DFT results

Crystal & Space group & Case & Functional & Remark & Result \\
\hline
PbCd2ZnSe4 & Pm & - & PBEsol & - & atomic volume 28.6 Å3/atom \\
SrCu2O2 & I41/amd & +0.75% uniaxial strain along [110] & rigid-ion Morse (force field) & doubtful: it relaxed to a cell whose proportions differ from the given one's by over 8% & atomic volume 13.7 Å3/atom \\
MgTaRu2 & Fm-3m & - & r2SCAN & - & K$_{0}$ 215 GPa \\
Al$_{2}$RhRu$_{2}$Ta & P4mm, #99 & - & PET-OMat-S (machine-learned potential) & - & formation energy -0.71 eV/atom \\
Al$_{3}$Pu & Pm-3m, #221 & - & TM & - & calculated E$_{g}$ 0.00 eV \\
Ga6NP5 & P3m1 & -0.5% biaxial strain in the (0001) plane & SCAN+rVV10 & - & calculated E$_{g}$ 0.00 eV \\
U$_{3}$O$_{8}$ & Cmmm, #65 & biaxial ε$_{∥}$ = +1.5%, (010) plane & PBEsol & - & longest U–X distance (X = first-shell neighbor) 2.326 Å; strain perpendicular to the (010) plane -0.809 % \\
IrRuMoO$_{6}$ & P-3m1, #164 & under 6 GPa & r2SCAN & - & relative volume change -1.869 % \\